Relaxed structures from a DFT study of K on Sn's site in Zn2SnO4 (P4122)

They can include metastable forms and reference structures, such as a clean host or a free molecule. Learned potentials proposed many of the starting structures, and made any amorphous part.

A periodic cell (KO64Sn15Zn32, charge -1), relaxed in DD-RSH-CAM with forces of up to 0.17 eV/Å left:
112
Lattice="6.133 6.133 -8.6148 6.133 -6.133 -8.6148 -6.133 6.133 -8.6148" pbc="T T T"
Zn 4.795 6.155 -23.727
O 4.562 3.232 -21.682
O 4.581 6.05 -21.63
Zn 6.147 4.731 -21.546
O 7.716 3.178 -21.403
Zn 4.586 7.667 -20.481
O 2.952 4.55 -19.518
O 6.237 4.572 -19.456
Sn 7.567 3.067 -19.371
O 6.17 1.598 -19.275
O 9.035 1.58 -19.268
O 2.948 7.701 -19.29
Zn 4.624 4.597 -18.291
O 1.177 3.199 -17.464
O 1.581 8.971 -17.356
O 7.65 0.146 -17.252
O 7.781 2.969 -17.327
O 1.566 6.22 -17.305
O 10.741 0.15 -17.21
Sn 9.193 1.447 -17.228
Zn 6.203 1.674 -17.151
K 3.034 1.774 -17.206
O 4.565 6.216 -17.16
Sn 3.066 7.534 -17.234
O 4.923 3.176 -17.002
Zn 1.5 4.608 -16.169
Zn 7.629 4.608 -16.132
Zn 1.608 10.501 -16.065
O -0.035 1.6 -15.192
O 9.36 1.581 -15.191
O 3.185 7.701 -15.176
Zn 4.522 0.031 -15.06
O 6.037 1.526 -15.132
Sn -1.436 3.067 -15.092
Zn 4.738 6.115 -15.06
Zn -1.392 6.152 -15.076
O -0.085 7.731 -15.131
Sn -1.452 9.214 -15.105
O -0.071 10.683 -15.065
O 9.342 -1.568 -15.01
Sn 4.705 3.078 -15.007
O -0.109 4.576 -15.002
O 3.169 -1.687 -14.858
O 3.176 4.547 -14.946
O 6.071 4.587 -14.911
O 3.331 1.615 -14.813
Zn 7.682 1.539 -14.023
Zn 1.597 1.553 -13.964
Zn 1.547 7.668 -13.982
O -1.584 3.178 -13.059
O 4.545 -2.971 -13
Zn 6.145 -1.345 -12.992
O -1.59 6.021 -12.995
O 7.689 -2.851 -12.913
Sn 3.086 -1.484 -12.855
Sn 9.214 -1.435 -12.946
O 4.548 -0.12 -12.92
O 7.745 -0.069 -12.903
O 4.582 3.287 -12.933
Zn -0.016 4.735 -12.913
Sn 3.051 4.698 -12.903
Zn 6.121 4.791 -12.854
O 4.521 6.064 -12.948
O 1.586 -0.116 -12.849
O 1.569 3.233 -12.779
O 7.717 3.165 -12.847
O 1.553 6.051 -12.835
Zn 4.572 1.559 -11.882
Zn -1.603 7.687 -11.872
Zn 4.581 7.671 -11.825
O -3.167 4.443 -10.99
O -3.328 7.752 -11.007
O 6.192 -1.544 -10.943
Sn 7.559 -3.053 -10.84
O 2.928 -1.608 -10.836
Zn 1.388 0.016 -10.77
Zn 7.524 -0.015 -10.791
Sn 7.595 3.045 -10.799
O 0.071 4.549 -10.784
O 2.922 4.565 -10.839
O 6.32 4.611 -10.753
Zn -4.514 6.163 -10.782
O 6.229 -4.608 -10.72
O 0.084 1.597 -10.717
O 2.923 1.603 -10.661
O 6.218 1.581 -10.748
Sn 1.45 3.08 -10.742
Zn 1.34 6.153 -10.738
Zn -1.606 4.371 -9.779
Zn 4.639 -1.524 -9.717
Zn 4.628 4.618 -9.707
Zn 6.04 -4.451 -8.712
O 1.576 0.107 -8.658
O 1.593 2.946 -8.701
O -3.784 5.654 -8.705
O 4.557 0.108 -8.576
Zn -0.004 1.398 -8.596
Zn 6.135 1.401 -8.639
Sn 3.066 1.463 -8.618
O 4.47 -3.16 -8.52
O -1.584 2.839 -8.49
O 4.539 2.948 -8.531
O -2.337 5.67 -8.534
Zn 1.503 4.616 -7.526
O 3.209 1.603 -6.574
O -0.087 1.579 -6.488
O -0.186 4.609 -6.475
O 3.202 -1.606 -6.396
Sn -1.463 3.046 -6.432
Zn 1.558 1.559 -5.356
Sn 3.046 -1.484 -4.376
O 1.585 -0.115 -4.31

A periodic cell (KO64Sn15Zn32, charge -2, net moment 1 μB), relaxed in DD-RSH-CAM:
112
Lattice="6.133 6.133 -8.6148 6.133 -6.133 -8.6148 -6.133 6.133 -8.6148" pbc="T T T"
Zn 4.756 6.14 -23.712
O 4.532 3.218 -21.656
O 4.547 6.05 -21.594
Zn 6.121 4.745 -21.54
O 7.718 3.198 -21.441
O 2.942 4.55 -19.49
O 6.231 4.575 -19.456
Sn 7.568 3.074 -19.395
O 6.195 1.596 -19.344
O 9.032 1.595 -19.291
O 2.951 7.728 -19.282
Zn 4.602 4.566 -18.282
O 1.343 3.036 -17.386
O 1.589 9.019 -17.35
O 7.696 0.132 -17.277
K 3.118 1.28 -17.256
O 7.765 2.968 -17.347
O 1.57 6.223 -17.289
O 10.646 0.097 -17.168
Zn 0.083 1.395 -17.229
Sn 9.208 1.47 -17.239
Zn 6.16 1.556 -17.193
O 4.564 6.236 -17.178
Sn 3.061 7.559 -17.234
O 4.83 3.075 -17.071
Zn 1.525 4.544 -16.204
Zn 1.486 10.702 -16.184
Zn 7.654 4.593 -16.136
O 9.351 1.6 -15.183
O 3.19 7.745 -15.192
O -0.075 1.582 -15.089
O 6.092 1.6 -15.092
Sn -1.433 3.067 -15.087
Sn 4.671 3.078 -15.082
Zn -1.4 6.131 -15.084
Zn 4.742 6.141 -15.076
O -0.101 7.717 -15.13
Sn -1.468 9.204 -15.076
O 3.178 -1.577 -14.978
O 9.322 -1.586 -14.979
O 6.022 -1.548 -15.033
O -0.096 4.568 -15.021
O 3.183 4.561 -14.978
O 6.051 4.587 -14.982
O -0.111 10.673 -14.992
Zn 4.731 0.093 -14.93
O 3.353 1.575 -14.852
Zn 1.611 1.558 -14.005
Zn 7.715 1.556 -13.995
Zn 1.542 7.683 -14.007
O 4.506 -2.93 -13.051
O -1.584 3.203 -13.034
O 4.573 3.266 -12.994
O -1.569 6.032 -12.993
O 4.525 6.08 -12.995
O 7.677 -2.862 -12.87
Sn 3.055 -1.451 -12.924
Zn 6.147 -1.412 -12.915
Sn 9.191 -1.446 -12.918
O 1.574 -0.093 -12.857
O 4.571 -0.125 -12.886
O 7.727 -0.068 -12.874
Zn 0.011 4.737 -12.946
Sn 3.071 4.698 -12.93
Zn 6.118 4.743 -12.93
O 1.575 6.056 -12.871
O 1.6 3.223 -12.813
O 7.774 3.181 -12.819
Zn -1.541 1.546 -11.865
Zn 4.598 1.585 -11.876
Zn -1.616 7.691 -11.862
Zn 4.556 7.698 -11.864
O -3.349 7.703 -11.022
O 2.927 -1.6 -10.876
O 6.217 -1.565 -10.863
O -3.163 4.506 -10.887
O 0.117 4.542 -10.852
O 6.205 4.508 -10.901
O 2.942 4.563 -10.871
O 6.152 -4.536 -10.778
Sn 7.579 -3.093 -10.762
Zn 1.401 0.006 -10.772
Zn 7.525 -0.019 -10.774
Sn 1.487 3.076 -10.776
Sn 7.587 3.066 -10.781
Zn 1.375 6.155 -10.758
O 0.102 1.601 -10.722
O 2.943 1.599 -10.665
O 6.231 1.574 -10.731
Zn -1.517 4.402 -9.807
Zn 4.619 -1.564 -9.708
Zn 4.65 4.632 -9.695
O -4.906 5.96 -8.797
O 1.58 0.105 -8.665
O 1.599 2.95 -8.722
O 4.551 0.097 -8.575
Zn 0.004 1.405 -8.608
Zn 6.133 1.399 -8.628
Sn 3.069 1.462 -8.616
O 4.51 -3.182 -8.507
O -1.59 2.897 -8.523
O 4.542 2.942 -8.513
O -1.192 5.914 -8.502
Zn 1.541 4.626 -7.535
O 3.191 1.6 -6.568
O -0.098 1.613 -6.509
Sn -1.469 3.099 -6.477
O 3.206 -1.595 -6.372
Zn 1.534 1.568 -5.333
Sn 3.065 -1.446 -4.326
O 1.561 -0.127 -4.318
Zn 1.379 0.04 -2.15

A periodic cell (KO64Sn15Zn32, charge -3), relaxed in DD-RSH-CAM with forces of up to 0.19 eV/Å left:
112
Lattice="6.133 6.133 -8.6148 6.133 -6.133 -8.6148 -6.133 6.133 -8.6148" pbc="T T T"
Zn 4.752 6.142 -23.713
O 4.532 3.218 -21.657
O 4.548 6.048 -21.59
Zn 6.124 4.741 -21.538
O 7.713 3.201 -21.431
O 2.944 4.548 -19.485
O 6.23 4.576 -19.455
O 6.206 1.587 -19.378
Sn 7.564 3.069 -19.38
O 9.039 1.6 -19.291
O 2.947 7.72 -19.279
Zn 4.605 4.551 -18.272
O 1.292 3.065 -17.393
O 7.749 0.116 -17.297
O 7.762 2.963 -17.349
O 1.57 6.23 -17.283
O 1.585 9.014 -17.346
O 10.647 0.116 -17.168
K 3.066 1.315 -17.232
Zn 0.07 1.398 -17.231
Zn 6.06 1.399 -17.234
Sn 9.198 1.486 -17.234
O 4.561 6.229 -17.182
Sn 3.066 7.564 -17.232
O 4.838 3.065 -17.072
Zn 1.526 4.551 -16.194
Zn 1.501 10.705 -16.184
Zn 7.649 4.572 -16.142
O 9.359 1.601 -15.175
O 3.185 7.72 -15.186
Zn 4.731 0.036 -15.094
O -0.074 1.587 -15.086
O 6.11 1.595 -15.071
Sn 4.69 3.047 -15.086
Sn -1.432 3.07 -15.083
Zn -1.408 6.137 -15.077
Zn 4.737 6.116 -15.081
O -0.106 7.725 -15.125
Sn -1.478 9.209 -15.077
O 9.314 -1.582 -14.976
O 3.187 4.548 -14.983
O -0.099 4.576 -15.009
O 6.056 4.575 -14.978
O -0.114 10.674 -14.993
O 3.352 1.575 -14.834
Zn 1.617 1.558 -14.002
Zn 7.715 1.556 -13.989
Zn 1.543 7.685 -13.995
O 4.485 -2.952 -13.041
O -1.581 3.201 -13.034
O 4.581 3.264 -12.994
O -1.574 6.036 -12.99
O 4.526 6.069 -12.991
O 7.685 -2.868 -12.855
Sn 3.061 -1.451 -12.932
Sn 9.19 -1.451 -12.915
Zn 6.142 -1.394 -12.921
O 1.573 -0.097 -12.86
O 4.565 -0.131 -12.919
O 7.74 -0.065 -12.859
Sn -3.062 4.682 -12.918
Zn 0.007 4.741 -12.926
Sn 3.077 4.683 -12.938
Zn 6.122 4.739 -12.929
O 1.585 6.047 -12.875
O 1.601 3.219 -12.806
O 7.779 3.181 -12.81
Zn -1.543 1.552 -11.855
Zn 4.605 1.568 -11.908
Zn 4.551 7.689 -11.862
Zn -1.618 7.691 -11.847
O -3.353 7.707 -11.015
O 2.926 -1.593 -10.877
O 6.209 -1.559 -10.872
O -3.159 4.509 -10.876
O 0.113 4.54 -10.856
O 6.205 4.51 -10.899
O 2.95 4.55 -10.876
O 6.154 -4.539 -10.779
Sn 7.574 -3.088 -10.764
Zn 1.406 0.004 -10.773
Zn 7.527 -0.016 -10.769
Sn 1.476 3.074 -10.771
Sn 7.598 3.075 -10.774
Zn 1.38 6.143 -10.752
O 0.104 1.591 -10.724
O 2.947 1.599 -10.668
O 6.233 1.58 -10.733
Zn 4.615 -1.562 -9.709
Zn -1.502 4.572 -9.666
Zn 4.652 4.645 -9.691
O -4.933 5.956 -8.796
O 1.584 0.103 -8.662
O 1.592 2.946 -8.722
O 4.548 0.103 -8.574
Zn -0.001 1.405 -8.608
Zn 6.132 1.405 -8.626
Sn 3.065 1.468 -8.618
O 4.503 -3.171 -8.5
O -1.586 2.882 -8.505
O 4.539 2.946 -8.512
O -1.202 5.956 -8.439
Zn 1.478 4.645 -7.544
O 3.185 1.599 -6.568
O -0.101 1.58 -6.502
Sn -1.466 3.074 -6.461
O 3.206 -1.593 -6.359
O -2.975 4.509 -6.359
O -0.075 4.51 -6.336
Zn 1.527 1.569 -5.327
O 1.567 -0.13 -4.316
Zn 1.401 0.036 -2.141

A periodic cell (KO64Sn15Zn32, charge -2, net moment 1 μB), relaxed in DD-RSH-CAM with forces of up to 0.18 eV/Å left:
112
Lattice="6.133 6.133 -8.6148 6.133 -6.133 -8.6148 -6.133 6.133 -8.6148" pbc="T T T"
Zn 4.755 6.154 -23.71
O 4.53 3.22 -21.654
O 4.56 6.056 -21.597
Zn 6.12 4.734 -21.523
O 7.717 3.201 -21.435
O 2.95 4.557 -19.492
O 6.207 1.58 -19.379
Sn 7.567 3.061 -19.381
O 6.23 4.563 -19.448
O 9.049 1.599 -19.286
O 2.945 7.743 -19.274
Zn 4.608 4.542 -18.267
O 1.309 3.068 -17.394
O 7.753 0.095 -17.301
O 7.755 2.95 -17.346
O 1.569 6.233 -17.291
O 1.589 9.03 -17.332
O 10.704 0.127 -17.191
K 3.017 1.269 -17.211
Zn 6.049 1.395 -17.241
Sn 9.191 1.466 -17.23
O 4.563 6.22 -17.18
Sn 3.072 7.555 -17.233
O 4.786 3.03 -17.086
Zn 1.531 4.564 -16.186
Zn 7.647 4.569 -16.146
Zn 1.518 10.537 -16.048
O 9.365 1.595 -15.178
O 3.181 7.726 -15.186
Zn 4.758 0.04 -15.088
O -0.061 1.593 -15.123
O 6.114 1.597 -15.075
Sn 4.689 3.038 -15.092
Sn -1.436 3.071 -15.074
Zn -1.402 6.136 -15.081
Zn 4.741 6.112 -15.08
O -0.103 7.733 -15.132
Sn -1.488 9.206 -15.074
O 9.323 -1.575 -14.985
O 3.19 4.545 -14.979
O -0.099 4.573 -15.012
O 6.049 4.566 -14.993
O -0.117 10.675 -15.002
O 3.348 1.567 -14.833
Zn 1.616 1.556 -13.99
Zn 7.711 1.563 -13.989
Zn 1.541 7.676 -13.989
O 4.492 -2.954 -13.037
O -1.588 3.197 -13.027
O 4.589 3.267 -12.986
O -1.575 6.037 -12.995
O 4.541 6.061 -12.98
O 7.696 -2.868 -12.859
Sn 3.068 -1.449 -12.913
Zn 6.147 -1.396 -12.923
Sn 9.196 -1.433 -12.926
O 1.57 -0.106 -12.862
O 4.572 -0.129 -12.922
O 7.74 -0.056 -12.859
Sn -3.058 4.682 -12.93
Zn 0.012 4.746 -12.929
Sn 3.077 4.686 -12.935
Zn 6.12 4.714 -12.94
O 1.586 6.048 -12.873
O 1.601 3.218 -12.815
O 7.76 3.202 -12.802
Zn 4.596 1.566 -11.905
Zn 4.551 7.687 -11.859
Zn -1.541 1.548 -11.846
Zn -1.611 7.688 -11.848
O -3.352 7.707 -10.997
O 2.925 -1.598 -10.868
O 6.215 -1.548 -10.87
O -3.181 4.549 -10.872
O 0.111 4.539 -10.863
O 2.943 4.546 -10.876
O 6.173 -4.534 -10.761
Sn 7.593 -3.057 -10.771
Zn 1.4 -0.005 -10.771
Zn 7.522 0.009 -10.779
Sn 1.468 3.071 -10.781
Sn 7.599 3.089 -10.765
O 6.245 4.582 -10.819
Zn 1.377 6.139 -10.755
O 0.103 1.583 -10.723
O 2.939 1.598 -10.67
O 6.227 1.61 -10.728
Zn 4.611 -1.543 -9.717
Zn -1.486 4.567 -9.67
Zn 4.591 4.622 -9.704
Zn 6.109 -4.583 -8.659
O 1.581 0.096 -8.665
O 1.591 2.94 -8.729
O -4.938 5.913 -8.734
O 4.553 0.104 -8.573
Zn -0.002 1.397 -8.611
Zn 6.13 1.402 -8.63
Sn 3.063 1.459 -8.623
O 4.501 -3.168 -8.506
O -1.591 2.884 -8.504
O 4.533 2.948 -8.513
O -1.226 5.958 -8.442
Zn 1.479 4.63 -7.546
O 3.189 1.597 -6.574
O -0.098 1.572 -6.507
Sn -1.455 3.063 -6.459
O 3.205 -1.602 -6.364
O -2.97 4.505 -6.351
O -0.074 4.506 -6.338
Zn 1.534 1.582 -5.362
O 1.56 -0.127 -4.351
Zn 1.399 0.093 -2.307

A periodic cell (KO64Sn15Zn32, charge +3), relaxed in DD-RSH-CAM with forces of up to 0.22 eV/Å left:
112
Lattice="6.133 6.133 -8.6148 6.133 -6.133 -8.6148 -6.133 6.133 -8.6148" pbc="T T T"
Zn 4.681 6.147 -23.726
O 5.961 4.548 -23.596
O 4.441 3.211 -21.64
O 4.472 6.064 -21.634
O 7.736 3.183 -21.476
Zn 6.045 4.775 -21.519
Zn 4.571 7.658 -20.473
O 2.95 4.554 -19.5
O 6.249 4.58 -19.508
O 6.208 1.586 -19.357
Sn 7.577 3.078 -19.416
O 9.076 1.631 -19.309
Sn 1.622 3.018 -19.327
O 2.904 7.674 -19.309
Zn 4.648 4.57 -18.329
O 7.746 2.988 -17.375
O 7.689 0.166 -17.337
Zn 6.107 1.565 -17.28
O 1.54 6.196 -17.277
Sn 3.066 7.467 -17.268
O 1.622 8.998 -17.334
O 10.681 0.137 -17.196
Sn 9.165 1.498 -17.248
O 4.759 3.015 -17.188
O 4.581 6.189 -17.17
O 1.626 2.987 -17.111
O 2.329 1.868 -16.62
Zn 1.549 4.736 -15.985
Zn 1.358 9.649 -15.508
O 2.804 2.031 -15.341
Sn 4.667 3.221 -15.257
O -0.147 1.589 -15.206
O 9.298 1.612 -15.196
O 3.114 7.746 -15.192
O 6.025 1.689 -15.146
Sn -1.498 3.093 -15.06
Zn -1.424 6.148 -15.069
O 0.013 7.873 -15.135
O -0.117 4.582 -14.996
O 6.078 4.629 -15.044
O 3.247 4.707 -14.96
Zn 4.796 6.19 -15.048
Zn 5.028 0.16 -14.778
Zn 7.697 1.59 -13.986
Zn 1.346 1.584 -13.932
Zn 1.547 7.561 -13.87
O 4.541 3.176 -13.155
O 4.612 -2.859 -13.088
Sn 9.122 -1.431 -12.954
O 4.559 -0.109 -12.964
O -1.59 3.189 -13.023
Zn 6.169 4.661 -13.013
O -1.555 6.052 -12.987
Sn 3.025 -1.443 -12.94
O 1.557 -0.076 -12.916
O 7.573 -0.128 -12.926
Sn -3.033 4.695 -12.92
Zn 0.015 4.725 -12.926
Sn 3.135 4.684 -12.907
O 4.625 6.058 -12.928
O 7.645 -2.908 -12.805
O 1.626 3.213 -12.846
O 7.73 3.227 -12.809
O 1.613 5.993 -12.821
Zn 6.07 -1.512 -12.608
Zn 4.6 1.618 -11.857
Zn -1.629 7.673 -11.804
O 2.954 -1.585 -10.916
O -3.102 4.483 -10.859
O 0.174 4.53 -10.866
O 3.014 4.496 -10.879
Zn 1.407 0.007 -10.785
Zn 7.522 -0.005 -10.76
O 0.098 1.597 -10.761
Sn 1.519 3.038 -10.82
Sn 7.619 3.076 -10.767
Zn 1.389 6.153 -10.771
O -3.33 7.573 -10.791
O 2.966 1.562 -10.701
O 6.228 1.612 -10.743
O 6.351 4.65 -10.744
O 6.225 -4.49 -10.604
O 6.306 -1.655 -10.646
Zn -1.384 4.231 -9.843
Zn 4.566 -1.512 -9.664
Zn 4.643 4.608 -9.688
O 1.615 2.925 -8.774
Zn 5.938 -4.515 -8.651
O 1.591 0.111 -8.696
Zn 0.004 1.375 -8.654
Zn 6.113 1.4 -8.656
Sn 3.078 1.456 -8.644
O -1.629 2.796 -8.551
O 4.487 -3.136 -8.498
O 4.569 0.113 -8.542
O 4.538 2.946 -8.501
K -3.626 5.652 -8.537
O -1.076 5.472 -8.109
Zn 1.689 4.619 -7.773
Zn 1.564 -1.513 -7.561
O -0.318 4.701 -7.117
O 3.204 1.573 -6.581
O -0.102 1.688 -6.526
Sn -1.553 3.046 -6.522
O 3.2 -1.579 -6.353
Sn 4.585 3.075 -6.439
O 3.114 4.549 -6.396
O -3.06 4.421 -6.345
Zn 1.549 1.593 -5.423
O 1.578 -0.113 -4.411
Zn -1.55 1.567 -3.216
Zn 1.3 0.165 -2.514

A periodic cell (KO64Sn15Zn32, charge +3), relaxed in HSE06 with forces of up to 0.15 eV/Å left:
112
Lattice="6.133 6.133 -8.6148 6.133 -6.133 -8.6148 -6.133 6.133 -8.6148" pbc="T T T"
Zn 4.687 6.144 -23.725
O 5.975 4.553 -23.596
O 4.445 3.209 -21.627
O 4.476 6.08 -21.638
O 7.727 3.179 -21.483
Zn 6.041 4.781 -21.515
Zn 4.57 7.666 -20.473
O 2.953 4.567 -19.481
O 6.23 4.585 -19.505
O 6.191 1.567 -19.362
Sn 7.56 3.073 -19.411
O 9.076 1.624 -19.318
Sn 1.621 3.023 -19.307
O 2.906 7.666 -19.323
Zn 4.643 4.565 -18.328
O 7.729 2.982 -17.364
O 7.679 0.146 -17.345
Zn 6.067 1.508 -17.287
O 1.533 6.187 -17.273
Sn 3.07 7.459 -17.272
O 1.625 9.005 -17.323
O 10.688 0.117 -17.194
Sn 9.16 1.487 -17.246
O 4.741 2.99 -17.215
O 4.595 6.175 -17.167
O 1.598 2.983 -17.083
O 2.378 1.854 -16.642
Zn 1.554 4.74 -15.98
Zn 1.366 9.65 -15.499
O 2.844 1.97 -15.337
Sn 4.684 3.223 -15.273
O -0.123 1.575 -15.217
O 9.298 1.601 -15.183
O 6.039 1.679 -15.153
O 3.128 7.741 -15.181
Sn -1.487 3.089 -15.062
O 6.096 4.64 -15.056
Zn -1.407 6.152 -15.07
O 0.022 7.855 -15.131
Sn -1.542 9.2 -15.053
O -0.102 4.587 -14.994
O 3.25 4.707 -14.974
Zn 4.815 6.203 -15.039
Zn 4.975 0.186 -14.778
Zn 7.692 1.588 -13.991
Zn 1.361 1.577 -13.936
Zn 1.558 7.567 -13.873
O 4.623 -2.86 -13.074
O 4.558 3.174 -13.149
O 4.557 -0.091 -12.952
O -1.579 3.188 -13.014
Zn 6.171 4.662 -13.015
O -1.547 6.073 -12.989
Sn 3.022 -1.438 -12.927
Sn 9.118 -1.421 -12.948
O 1.543 -0.065 -12.911
O 7.556 -0.114 -12.93
O 1.626 3.208 -12.862
Sn -3.03 4.705 -12.929
Zn 0.016 4.734 -12.928
Sn 3.141 4.688 -12.908
O 4.64 6.073 -12.929
O 7.645 -2.913 -12.805
O 7.723 3.225 -12.82
O 1.613 6.004 -12.825
Zn 6.071 -1.501 -12.611
Zn 4.595 1.629 -11.857
Zn -1.637 7.677 -11.795
O 2.952 -1.581 -10.896
O -3.104 4.499 -10.856
O 0.16 4.538 -10.87
O 3.019 4.501 -10.87
Zn 1.394 0.004 -10.781
Zn 7.508 0.003 -10.761
O 0.085 1.59 -10.762
Sn 1.514 3.039 -10.826
Sn 7.616 3.077 -10.768
Zn 1.391 6.148 -10.778
O -3.328 7.563 -10.766
O 2.967 1.553 -10.71
O 6.212 1.61 -10.742
O 6.344 4.663 -10.734
O 6.209 -4.49 -10.603
O 6.296 -1.644 -10.638
Zn -1.398 4.252 -9.847
Zn 4.561 -1.518 -9.667
Zn 4.641 4.601 -9.684
O 1.609 2.924 -8.766
Zn 5.944 -4.539 -8.653
O 1.584 0.096 -8.696
Zn 0.008 1.371 -8.653
Zn 6.112 1.396 -8.655
Sn 3.082 1.447 -8.642
O -1.62 2.804 -8.566
O 4.487 -3.138 -8.507
O 4.579 0.096 -8.541
O 4.549 2.947 -8.511
K -3.683 5.634 -8.538
O -1.095 5.514 -8.124
Zn 1.699 4.614 -7.772
Zn 1.578 -1.522 -7.565
O -0.308 4.735 -7.131
O 3.201 1.564 -6.57
O -0.079 1.701 -6.527
Sn -1.54 3.064 -6.526
O 3.202 -1.575 -6.369
O 3.112 4.55 -6.401
O -3.057 4.442 -6.349
Zn 1.556 1.606 -5.416
O 1.572 -0.097 -4.417
Zn -1.551 1.58 -3.218
Zn 1.289 0.169 -2.511

A periodic cell (KO64Sn15Zn32, charge -1, net moment 2 μB), relaxed in HSE06:
112
Lattice="6.133 6.133 -8.6148 6.133 -6.133 -8.6148 -6.133 6.133 -8.6148" pbc="T T T"
Zn 4.772 6.149 -23.715
O 6.036 4.548 -23.612
O 4.54 3.226 -21.647
O 4.56 6.076 -21.605
O 7.716 3.199 -21.451
Zn 6.118 4.755 -21.526
O 2.953 4.571 -19.483
O 6.213 4.572 -19.451
Sn 7.56 3.067 -19.391
O 6.178 1.578 -19.344
O 9.046 1.591 -19.301
O 2.949 7.738 -19.289
Zn 4.599 4.542 -18.277
O 1.373 3.017 -17.37
O 7.707 0.106 -17.285
K 3.079 1.207 -17.256
O 7.753 2.956 -17.334
O 1.562 6.208 -17.294
O 1.592 9.028 -17.324
O 10.704 0.105 -17.188
Zn 6.147 1.517 -17.192
Sn 9.206 1.457 -17.239
O 4.574 6.206 -17.176
Sn 3.068 7.536 -17.234
O 4.776 3.014 -17.105
Zn 1.539 4.543 -16.195
Zn 7.662 4.583 -16.143
Zn 1.518 10.546 -16.061
O 9.36 1.59 -15.174
O 3.189 7.739 -15.18
O 6.029 -1.532 -15.053
O -0.043 1.581 -15.128
O 6.107 1.602 -15.097
Sn -1.424 3.069 -15.08
Sn 4.668 3.073 -15.099
Zn -1.381 6.134 -15.09
Zn 4.763 6.141 -15.075
O -0.08 7.723 -15.136
Sn -1.47 9.201 -15.077
O 3.172 -1.572 -14.986
O 9.327 -1.568 -14.996
O -0.076 4.573 -15.021
O 3.186 4.569 -14.989
O 6.06 4.58 -15.002
Zn 4.748 0.107 -14.923
O 3.342 1.565 -14.86
Zn 1.611 1.566 -13.998
Zn 7.718 1.574 -13.995
Zn 1.548 7.682 -14
O 4.522 -2.923 -13.044
O -1.578 3.201 -13.021
O 4.594 3.275 -12.981
O -1.56 6.054 -12.999
O 4.553 6.09 -12.985
O 7.673 -2.856 -12.879
Sn 3.059 -1.437 -12.909
Zn 6.149 -1.4 -12.914
Sn 9.194 -1.421 -12.926
O 1.565 -0.079 -12.86
O 4.583 -0.108 -12.883
O 7.717 -0.043 -12.873
Sn 3.074 4.712 -12.931
Zn 6.121 4.733 -12.94
Zn 0.018 4.752 -12.946
O 1.576 6.074 -12.866
O 1.598 3.224 -12.827
O 7.752 3.207 -12.814
Zn -1.544 1.551 -11.857
Zn 4.593 1.595 -11.874
Zn -1.606 7.7 -11.864
Zn 4.554 7.708 -11.863
O -3.343 7.699 -11.014
O 2.928 -1.593 -10.858
O 6.209 -1.552 -10.852
O 0.101 4.548 -10.859
O -3.168 4.562 -10.87
O 2.944 4.564 -10.862
O 6.161 -4.53 -10.759
Sn 7.601 -3.057 -10.76
Zn 1.386 0.001 -10.768
Zn 7.508 0.006 -10.78
Sn 1.474 3.069 -10.781
Sn 7.595 3.09 -10.762
O 6.241 4.598 -10.813
Zn 1.362 6.15 -10.757
O 0.085 1.589 -10.722
O 2.945 1.592 -10.68
O 6.217 1.607 -10.726
Zn -1.513 4.412 -9.794
Zn 4.606 -1.549 -9.713
Zn 4.593 4.614 -9.698
O -4.918 5.894 -8.761
O 1.577 0.085 -8.666
O 1.591 2.949 -8.716
Zn 6.142 -4.61 -8.648
O 4.559 0.085 -8.575
Zn 0.006 1.387 -8.614
Zn 6.13 1.389 -8.63
Sn 3.069 1.452 -8.62
O 4.523 -3.177 -8.523
O -1.588 2.893 -8.533
O 4.548 2.949 -8.527
O -1.201 5.881 -8.47
Zn 1.547 4.615 -7.547
O 3.192 1.592 -6.561
O -0.079 1.609 -6.516
Sn -1.457 3.092 -6.48
O 3.209 -1.593 -6.383
Zn 1.546 1.594 -5.366
O 1.553 -0.108 -4.361
Sn 3.079 -1.435 -4.332
Zn 1.383 0.107 -2.317
